Q: What does r2SCAN meta-GGA give for Pd2Te (I4/mmm)?
A: The D(E) averaged from about 0.2 eV below to about 0.2 eV above E_F is 0.472 states/eV per atom and the Fermi velocity averaged over the Fermi surface is 7.858 10⁵ m/s.

Q: What does HSE06 hybrid DFT give for the neutral point defect V_O (site 1 of 2) in BaMoO3 (P63/mmc) (pure-element reservoirs, 40-atom supercell) (remark: doubtful: it includes the strain energy of another functional's geometry)?
A: The formation energy is 5.77 eV.